Relaxed structures from a DFT study of Ca on Y's site next to Hf on Y's site in Y2O3 (Ia-3); on the Y site with 6 O at a mean 2.28 Å and the Y site with 6 O at a mean 2.28 Å

They can include metastable forms, forms that only their symmetry keeps from distorting, and reference structures, such as a clean host or a free molecule. Many lattices were held, and may come from another functional. Learned potentials proposed many of the starting structures, and made any amorphous part.

A supercell with the defect (1 Ca, 1 Hf, 96 O and 62 Y atoms, charge +1, net moment 1 μB), relaxed in HSE06:
160
Lattice="0 -10.6089 -10.6089 -10.6089 10.6089 0 10.6089 0 -10.6089" pbc="T T T"
Y 5.305 -5.305 -21.211
O 6.795 -6.692 -20.165
O 9.578 -9.108 -19.847
O 1.375 -1.047 -19.722
Y 7.614 -5.306 -18.566
Y -2.227 0.046 -18.629
Y 5.309 -2.647 -18.219
Y 0.007 2.664 -18.208
O 9.226 -6.355 -17.396
O 3.93 -4.269 -17.39
O 1.365 1.032 -17.396
O 6.357 -6.787 -17.272
O 1.036 -3.8 -17.284
O -1.148 -1.499 -17.293
O 3.816 -1.381 -16.959
O 6.797 -3.925 -16.948
O -1.507 1.379 -16.944
Y 7.947 -7.621 -15.903
Y 0.012 -5.314 -15.907
Y 5.314 -5.295 -15.918
Y 10.603 -5.303 -15.91
Y 2.657 -2.996 -15.913
Y -0.005 0.001 -15.898
Y 2.651 2.301 -15.909
Ca 5.233 -10.601 -15.835
Y -2.628 -2.362 -15.819
O 9.108 -3.93 -14.864
O 1.484 -1.382 -14.871
O 3.919 -6.737 -14.828
O -1.484 -3.93 -14.85
O -3.889 1.482 -14.766
O 4.265 -3.827 -14.536
O -4.198 -1.524 -14.518
O 6.348 -1.487 -14.534
O 1.028 1.485 -14.534
O -1.072 3.815 -14.528
O 1.396 -4.27 -14.416
O -1.371 -1.045 -14.403
O 3.919 1.047 -14.422
O 3.969 -9.39 -14.251
O 6.611 -6.436 -14.322
Hf 5.314 -7.96 -13.632
Y 0.022 -2.654 -13.587
Y 3.022 -5.313 -13.274
Y -3.024 0.008 -13.275
Y 2.303 0.004 -13.258
Y 7.612 0.002 -13.261
Y -2.304 -5.315 -13.238
Y -2.3 5.304 -13.246
Y 0.007 -7.959 -12.916
Y -5.297 -2.651 -12.918
Y 5.307 -2.648 -12.918
Y -0.008 2.653 -12.908
O 4.352 -6.879 -12.088
O 1.413 -6.356 -12.101
O -3.918 -4.251 -12.092
O 6.693 -4.252 -12.112
O 3.922 -1.053 -12.104
O -6.684 -1.05 -12.109
O -1.412 1.053 -12.096
O -4.356 1.59 -12.067
O 1.378 4.259 -12.096
O -1.037 -3.819 -11.984
O 1.045 -1.485 -11.989
O 6.353 1.492 -11.979
O 4.26 3.817 -11.985
O -1.044 6.791 -11.992
O 1.492 -9.231 -11.651
O 3.818 -3.959 -11.663
O 6.795 -1.38 -11.655
O 1.48 1.383 -11.656
O -1.48 -6.689 -11.648
O -3.818 -1.341 -11.644
O -1.489 3.929 -11.645
Y 2.662 -7.619 -10.625
Y 0.009 -5.304 -10.607
Y -2.651 -2.99 -10.604
Y -7.954 -2.309 -10.608
Y 2.648 -2.31 -10.616
Y -5.331 0.01 -10.619
Y -0.005 0.003 -10.605
Y 5.3 -0.006 -10.609
Y -2.656 2.312 -10.616
Y 7.955 2.315 -10.616
Y 2.656 2.997 -10.605
Y -5.274 5.284 -10.639
Y 0.005 5.303 -10.606
Y -2.652 7.612 -10.616
O 1.495 -3.93 -9.565
O -1.489 -1.376 -9.561
O -6.802 1.385 -9.561
O 3.827 1.379 -9.571
O -3.804 3.922 -9.561
O 1.485 6.689 -9.555
O -1.469 9.234 -9.584
O 4.256 -1.505 -9.253
O -4.273 6.762 -9.254
O 1.054 -6.813 -9.236
O -4.255 -3.812 -9.224
O -6.347 -1.479 -9.235
O -3.931 1.051 -9.152
O -1.052 1.504 -9.232
O 1.05 3.819 -9.217
O -6.68 4.259 -9.167
O -1.376 -4.261 -9.122
O 1.38 -1.044 -9.128
O 6.689 1.022 -9.084
O 3.925 4.263 -9.111
O -1.384 6.356 -9.123
Y 0.005 -2.648 -8.303
Y 5.29 2.646 -8.28
Y -5.305 2.657 -8.308
Y -0.005 7.949 -8.307
Y 2.292 -5.325 -7.966
Y -7.613 0 -7.954
Y -2.308 0.005 -7.961
Y -2.995 5.308 -7.961
Y 2.308 5.305 -7.955
Y 3.006 0.002 -7.942
Y -5.405 7.867 -7.659
Y 0.001 2.65 -7.606
O -3.932 9.524 -6.964
O -3.925 -1.04 -6.798
O 1.374 1.049 -6.787
O -1.372 4.272 -6.788
O -6.701 6.288 -6.794
O 1.041 -3.827 -6.688
O -1.043 -1.483 -6.686
O -6.353 1.497 -6.686
O 4.21 1.519 -6.687
O -4.255 3.832 -6.686
O 3.803 -1.434 -6.415
O -1.492 1.386 -6.35
O -3.831 6.742 -6.369
O -9.127 3.914 -6.348
O 1.512 3.934 -6.321
Y -2.647 -2.297 -5.304
Y -5.303 0.004 -5.304
Y 0.005 0.004 -5.305
Y 2.665 2.313 -5.303
Y -2.65 3.003 -5.301
Y -5.311 5.297 -5.288
Y -7.961 7.608 -5.308
O 1.513 -1.369 -4.259
O -3.816 1.385 -4.257
O -6.792 3.923 -4.258
O 1.061 1.487 -3.921
O -1.041 3.817 -3.919
O -6.348 6.795 -3.926
O -1.376 -1.045 -3.813
O -3.921 4.265 -3.808
O -9.234 6.349 -3.813
Y 0.004 -2.651 -3.001
Y -5.306 2.652 -2.994
Y 2.313 0.012 -2.637
Y -7.61 5.307 -2.646
O -1.376 1.05 -1.493
O -9.555 9.124 -1.384
O -6.793 6.683 -1.039
Y 0.016 -0.003 -0.02
